First-principles data

formula & symmetry & experiment & functional & result \\
\hline
TiO & Pm$\bar{3}$m & TiO (cubic, Fm-3m): density 4.95 g/cm³ (298 K), cohesive energy 6.42 eV per atom (atomization enthalpy at 298 K, thermochemical cycle) & r2SCAN & crystallographic density D$_x$ 4.76 g/cm3; energy of cohesion 6.42 eV/atom; density of states at the Fermi level 0.569 per eV per atom \\
HfW4C5 & P63/mmc & - & r2SCAN & crystallographic density D$_x$ 15.09 g/cm3; E$_{compound}$ − E$_{competing}$ phases 47 meV/atom; energy of cohesion 7.94 eV/atom; density of states at the Fermi level 0.10 per eV per atom \\
Fe$_3$VN$_4$ & P$\bar{4}$3m & - & PBEsol & crystallographic density D$_x$ 6.03 g/cm3; E$_{compound}$ − E$_{competing}$ phases 126 meV/atom; density of states at the Fermi level 0.92 per eV per atom \\
Fe$_3$O$_4$ & Pmma & Fe3O4 (magnetite, inverse spinel, Fd-3m): density 5.18 g/cm³ & r2SCAN+U & crystallographic density D$_x$ 4.99 g/cm3 \\